Simulation summary

| Compound | Case | Theory | Remark | Largest cell-angle deviation Δθ_max from 90° [deg] |
|---|---|---|---|---|
| (La, W) co-doped anatase TiO2 (2 La_Ti + 1 W_Ti in 8 f.u.) | relaxed to zero stress, lowest-energy configuration sampled, SG P1, axes as in ideal anatase, a ≤ b | LDA | not checked against measurements; the anatase cell is probably only metastable; the anatase cell is partly reconstructed | 11.4 |